Q: What does r²SCAN+rVV10 give for tetragonal (P42/nmc) ZrO2 with Sn on 6.25% of the cation sites and uncompensated vacancies on 1.56% of the O sites (stress-free, one quasi-random Zr30Sn2O63 cell)?
A: The effective coordination number of Sn is 4.9, the mean bond length of tin atoms is 2.118 Å, the effective coordination number of Zr is 6.5, the mean bond length of zirconium atoms is 2.146 Å, the effective coordination number of O is 3.2 and the mean bond length of oxygen atoms is 2.145 Å.

Q: What does r²SCAN ΔSCF on r²SCAN+rVV10 geometries give for a C atom (in C5HF6O2; bonded to H and 2 C) of reacted hexafluoroacetylacetone (enol) (split into C5HF6O2 (on Zr) and H (on O)) on clean (-111) face of ZrO2 in the monoclinic phase (coverage 0.75 per nm²) (remark: its lab check passed, but had no case like this; other products may be lower)?
A: The C 1s binding energy (referenced to the vacuum level of the adsorbate-free surface, calibrated to one measured line) is 290.31 eV.

Q: What does harmonic transition-state theory on RPBE//rev-vdW-DF2 give for CH3C(CH)OH* → CH3C(CH)O* + H* on Al/Rh-terminated RhAl(110)?
A: The log10(k1/s⁻¹), forward step, T = 200 °C is 11.1, the log10(k1/s⁻¹), forward step, T = 300 °C is 11.5, the log10(k1/s⁻¹), forward step, T = 400 °C is 11.9 and the log10(k_rev/s⁻¹) at 300 °C, per site at unit coverages is 4.8.

Task: estimate the r²SCAN+rVV10 on rescaled rev-vdW-DF2 geometries result for substitutional Ti at the Si site 0.4 Å below the Sc-terminated ScSi(010) surface (axes c < a < b) (remark: the same calculation in rev-vdW-DF2 missed its lab check on pure metals; magnetic, but relaxed without spin; reference state: run without spin, though it may be magnetic).
Answer: segregation energy ΔE_seg referenced to a like site 5.4 Å beneath the surface (negative values favour this site) -0.25 eV

Q: What does r²SCAN+rVV10 with HSE06 band edges + a polaron self-interaction correction give for Cu on Cd's site in wurtzite CdSe (P63mc) (remark: this method missed its lab check on levels)?
A: The zero-phonon energy for electron capture at a centre of charge 0 is 0.55 eV, the structural relaxation energy after a defect of charge 0 captures an electron is 0.16 eV and the full width at half maximum of the emission band at room temperature for electron capture at charge 0 is 0.21 eV.

Task: estimate the PBEsol at r²SCAN's lattice result for a N–F defect pair (N_{O}–F_{i}) in alpha-quartz SiO2 (charge -1, C1 symmetry, local vibrational mode: the only one, an asymmetric Si-N-Si stretch, in a phonon gap) (remark: its lab check passed, but had no case like this).
Answer: harmonic vibrational frequency 1007 cm⁻¹

Q: What does PBEsol (partly with r²SCAN force constants) + T-matrix and Boltzmann transport give for Ir on C's site in 4H-SiC (P63mc) (4H polytype, quasi-cubic (k) C site, charge +1, no free-carrier scattering, 1e20 defects/cm³) (remark: the same calculation in r2SCAN missed its lab check on dopants that give free carriers; the defect's scattering is probably a little low; from a small supercell, whose images affect the defect strongly)?
A: The mean defect scattering rate of 2 THz phonons is 400 ns⁻¹, the mean defect scattering rate of 3 THz phonons is 190 ns⁻¹, the mean defect scattering rate of 4 THz phonons is 32 ns⁻¹, the mean defect scattering rate of 6 THz phonons is 39 ns⁻¹, the mean defect scattering rate of 8 THz phonons is 110 ns⁻¹ and the mean defect scattering rate of 12 THz phonons is 110 ns⁻¹.

Task: estimate the HSE06 on r²SCAN geometries result for an O atom (bonded to 4 Zn at 1.91 to 2.09 Å) in a-In–Ga–Zn–O with cation ratio In:Ga:Zn = 1:3:6 (defect-free, quenched sample 4) (remark: such values missed their lab check; a learned potential made the glass).
Answer: ¹⁷O NMR quadrupolar coupling parameter C_Q 0.97 MHz

Q: What does GGA-PBEsol give for an isolated Ge adatom on H-covered Si(111) (H bound 1:1 to the top-layer Si atoms) (remark: not checked against measurements; it has partly or wholly broken a bond of the surface)?
A: The adsorption energy referenced to the isolated gas-phase atom (negative if bound) is -2.307 eV.

Q: What does r²SCAN-D4//ωB97X-D3(BJ) give for the gas-phase reaction MoCl5 + cyclo[NHSiH2NHSiH2] → Mo(cyclo[NSiH2NHSiH2])Cl4 + HCl (second reactant: a molecular model of a silazane ring of two Si; surface modeled: silicon nitride) (remark: not checked against measurements; a structure keeps a stray imaginary mode)?
A: The enthalpy of activation at 298 K (doublet pathway, from separated reactants) is -14.7 kJ mol⁻¹.

Q: What does PBEsol (partly with r²SCAN force constants) + T-matrix and Boltzmann transport give for substitutional Si on the B site (Si_{B}) in zinc-blende BP (charge +1, no free-carrier scattering, 1e20 defects/cm³, 300 K, relaxation-time approximation) (remark: the same calculation in r2SCAN missed its lab check on dopants that give free carriers)?
A: The phonon frequency f_50 at 50% of the accumulated κph is 3.9 THz and the MFP below which phonons contribute 50% of the lattice thermal conductivity is 920 nm.

Task: estimate the B2GP-PLYP-D3(BJ)//ωB97X-D3(BJ) result for the gas-phase bond fission of SF4 yielding SF3 + F (remark: not checked against measurements).
Answer: bond cleavage energy at 0 K 3.90 eV

Task: estimate the HSE06 on r²SCAN geometries result for an O atom (bonded to 4 In at 2.11 to 2.28 Å) in In2O3 in the amorphous state (defect-free, quenched sample 2) (remark: such values missed their lab check; a learned potential made the glass).
Answer: ¹⁷O NMR quadrupolar coupling parameter C_Q 1.96 MHz

Q: What does scalar-relativistic PBE0 give for a two-atom system of uncharged Na and Ni in free space (lowest electronic state found, relative to the separate atoms) (remark: not checked against measurements)?
A: The interatomic potential at 1 Å is 47.14 eV, the interatomic potential at 1.1 Å is 28.55 eV, the interatomic potential at 1.2 Å is 17.50 eV, the interatomic potential at 1.3 Å is 10.89 eV, the interatomic potential at 1.4 Å is 6.884 eV and the interatomic potential at 1.5 Å is 4.367 eV.

Q: What does HISS give for interstitial N in wurtzite GaN (P63mc) (net spin 2 μB at charge +1 and 1 μB at charge 0) (remark: such values missed their lab check)?
A: The full width at half maximum of the emission band at 0 K for electron capture at charge +1 is 0.44 eV and the emission linewidth at 0 K for hole capture by the 0 charge state is 0.53 eV.

Q: What does LAK on r²SCAN geometries give for an H atom (neighbours Ga at 1.60 Å (which has 3 O), Zn at 1.84 Å (3 O); nearest O at 2.58 and 2.60 Å) at an O vacancy holding one H (charge +1; as H on metal; the missing O was bonded to 2 Ga and 2 Zn; nearest metals Ga at 1.9 Å, Zn at 2.0 Å, Zn at 2.3 Å, Ga at 2.4 Å and Ga at 3.2 Å) in amorphous Ga-Zn oxide (Ga:Zn = 5:1) (remark: such values missed their lab check, which had only other elements; a learned potential made the glass)?
A: The ²H quadrupole coupling constant C_Q is 0.090 MHz and the quadrupolar asymmetry is 0.02.

Task: estimate the r2SCAN meta-GGA result for an In atom (bonded to 6 O; 2.88 Å from the defect) at interstitial H (charge -1; as a hydroxyl; nearest metals Ga at 2.4 Å, Zn at 2.8 Å, In at 2.9 Å, Ga at 3.0 Å and Ga at 3.2 Å) in amorphous InGaZnO4 of low density (5.24 g/cm³) (remark: such values missed their lab check, which had only other elements; a learned potential made the glass; it may ionize in a larger cell; metals trap two of the electrons, and in HSE06 such forms are almost never as stable as charge +1; includes a lasting rearrangement of the glass).
Answer: ¹¹⁵In quadrupolar coupling constant C_Q 247 MHz and quadrupolar asymmetry 0.59

Task: estimate the r2SCAN meta-GGA result for Cl in an interstitial position (Cl_{i}) in Ru (#194) (under 1 bar each of HCl and H2, if no compound forms) (remark: not checked against measurements; the small cell strains the interstitial, raising its energy).
Answer: log10 of the chlorine solubility (atoms per host atom) at 100 °C -110.9, log10 of the chlorine solubility (atoms per host atom) at 400 °C -63.9 and log10 of the chlorine solubility (atoms per host atom) at 800 °C -42.0

Task: estimate the PBE0-D3(BJ) result for the gas-phase reaction SnH2F2 → SnHF2 + H.
Answer: Sn-H internuclear distance to the outgoing ligand in the undissociated reactant 1.695 Å, summed Wiberg-Mayer bond order to the departing ligand 0.90, reciprocal of the compliance constant of the bond that breaks 234 N/m, Σq_Bader over the atoms of the leaving ligand, reactant state -0.29 e and vertical electronic dissociation energy (unrelaxed fragments) 310 kJ mol⁻¹

Task: estimate the transition-state theory on r²SCAN+rVV10 result for tricarbonyl(2,3-dimethylbutadiene)ruthenium adsorbed on amorphous Si3N4 with 4.3 NH2 and 4.3 NH per nm² (1.16 nm² cell) (remark: not checked against measurements; one patch of a glass that a learned potential made; the slab has a lower form).
Answer: Arrhenius E_des for intact molecular desorption at 250 °C 0.67 eV, log10(A_des / s⁻¹) for molecular desorption at 250 °C 17.9, log10 of the molecular desorption rate constant in s⁻¹ at 150 °C 9.8, log10 of the molecular desorption rate constant in s⁻¹ at 250 °C 11.4, log10 of the molecular desorption rate constant in s⁻¹ at 350 °C 12.4 and log10 of the molecular desorption rate constant in s⁻¹ at 450 °C 13.2

Task: estimate the transition-state theory on r²SCAN+rVV10 result for the reaction O-H* + HfCl4 → O-HfCl3* + HCl at a full inhibitor layer of acetylacetone (enol) (bound by Hacac + OH* → C5H7O2* + H2O; 2.5 per nm²), less one molecule per cell, on disordered RuO2 on Ru(0001) with an OH density of 3.8 nm⁻² (ruthenium native-oxide model) (1.57 nm² cell, gas at 10 Pa) (remark: not checked against measurements; an unconfirmed saddle; one patch of a glass that a learned potential made; with estimated vibrations).
Answer: log10 of the net rate per site in s⁻¹ at 150 °C, ignoring competing reactions 4.2, log10 of the net rate per site in s⁻¹ at 250 °C, ignoring competing reactions 4.1 and log10 of the net rate per site in s⁻¹ at 350 °C, ignoring competing reactions 4.1

Q: What does ωB97M-V//ωB97X-D3(BJ) give for the gas-phase dissociative ionization e⁻ + As(O)H2 → AsH2 + O⁺ + 2 e⁻ (remark: not checked against measurements)?
A: The thermodynamic threshold energy at 0 K is 17.05 eV.

Task: estimate the HSE06 hybrid DFT result for Si on Hf's site in HfZrO4 (Pc) (polar orthorhombic phase, Hf and Zr in alternate (001) planes, charge +1, spin 1/2, about C1 symmetry, nucleus: Hf with 7 O at 2.04 to 2.22 Å, 2.04 Å from the atom with the most spin).
Answer: integrated spin magnetization in the atom's Voronoi volume -0.018 electrons, s contribution to the site's PAW-sphere spin magnetisation -0.001 electrons, l = 1 component of the spin population in the atom's PAW sphere -0.001 electrons and Nd↑ − Nd↓ in the atom's PAW sphere -0.018 electrons

Q: What does transition-state theory on rev-vdW-DF2 on r²SCAN+rVV10 geometries give for one Ar atom on free-standing monolayer h-BN with a four-atom hole (one N and its three neighbours) whose 6 rim atoms are replaced by O (remark: not checked against measurements; rough, by a factor of ten or more; no tunnelling)?
A: The log10 of the crossing frequency in s⁻¹ through a single pore from the gas at 1 bar, 25 °C is -17.4 and the log10 of the crossing frequency in s⁻¹ through a single pore from the gas at 1 bar, 400 °C is -4.4.

Q: What does r2SCAN meta-GGA give for InGaZnO4 (R3m) with Nb on 11.1% of the Ga sites (1.4×10²¹ cm⁻³) (crystal with Ga and Zn in separate layers, periodic array of neutral dopants, at the undoped r2SCAN lattice, site symmetry m) (remark: not checked against measurements; the cell's shape limits the site symmetry; another form is close in energy, and other methods may prefer it)?
A: The average bond length around Nb is 1.990 Å, the shortest bond length around Nb is 1.883 Å, the longest bond distance from Nb to its first coordination shell is 2.073 Å, the Nb off-center displacement is 0.11 Å and the average bond length of the replaced host atom before doping is 1.932 Å.

Task: estimate the LAK with a full core hole on r²SCAN geometries result for an O atom (neighbours Zn at 1.88 Å (which has 4 O), Zn at 2.02 Å (5 O), Zn at 2.06 Å (4 O), In at 2.32 Å (4 O); 3.4 Å from the defect) at an O vacancy (charge 0; the missing O was bonded to 1 In and 3 Zn; nearest metals Zn at 1.7 Å, In at 1.9 Å, Zn at 1.9 Å, Zn at 2.2 Å and Zn at 3.0 Å) in amorphous In-Zn mixed oxide with a molar In-to-Zn ratio of 1:3 (1 eV broadening, energy scale calibrated to ZnO's measured peak) (remark: not checked against measurements; a learned potential made the glass; it may ionize in a larger cell).
Answer: σ_peak (O K-edge absorption, 1st of 4 peaks) 0.75 Mb, O K-edge XAS intensity at the top of peak 2 of 4 (as a cross section) 0.77 Mb, σ_peak (O K-edge XAS, peak 3 of 4) 0.62 Mb and maximum cross-section of the 4th of 4 peaks in the O K-edge absorption spectrum 0.61 Mb

Task: estimate the HSE06 hybrid DFT result for cation-codoped polar orthorhombic ZrO2 containing Y (6.25% of cation sites) and Ta (6.25% of cation sites) (stress-free, one quasi-random Zr28Y2Ta2O64 cell).
Answer: direction-averaged clamped-strain static permittivity 25.2, εa at fixed strain (static, long axis) 21.3, ε22^S (static) 27.5 and low-frequency dielectric constant along [001], the polar axis, at constant strain 26.9

Task: estimate the RPBE result for a substitutional Cu dopant (Cu_{W}) in α-W (remark: the same calculation in PBEsol missed its lab check).
Answer: isotropic elastic dipole (positive for lattice expansion) -4.9 eV

Q: What does ωB97M-V//ωB97X-D3(BJ) give for the gas-phase bond fission of TeO2Cl2 yielding TeO2Cl + Cl (remark: not checked against measurements)?
A: The bond cleavage energy at 0 K is 2.19 eV.

Q: What does r²SCAN+rVV10//rev-vdW-DF2 give for Al(CH3)2BrCl_ad → Al(CH3)2Cl_ad + Br_ad on Al-terminated γ-TiAl (110) (remark: this method puts whole depositions too far uphill; the slab's lower magnetic state isn't used)?
A: The reaction energy for separately adsorbed reactants and products is -0.20 eV.

Task: estimate the r2SCAN meta-GGA result for the Si monovacancy on the mixed Si–Zr termination of C49-type ZrSi2(001) (ideal cut) (remark: not checked against measurements; this ideal face wouldn't be stable in equilibrium).
Answer: effective formation energy E_f,eff at T = 300 °C, referenced to the stoichiometric bulk 0.89 eV

Task: estimate the rev-vdW-DF2//r²SCAN+rVV10 result for the ligand transfer F* + SiCl3(CH3) → Cl* + SiFCl2(CH3), which hands Cl to a top Al atom (originally bonded to 6 F) on sixfold-coordinated site on the α-AlF3 (01-12) surface (1.92 nm² cell) (remark: not checked against measurements).
Answer: reactant adsorption energy before reaction (negative means binding) -0.68 eV, energy of the separated products relative to the separated reactants -0.12 eV, reaction energy to the adsorbed products, referenced to the separated reactants, excluding desorption -1.19 eV and E_des of the gaseous product 1.06 eV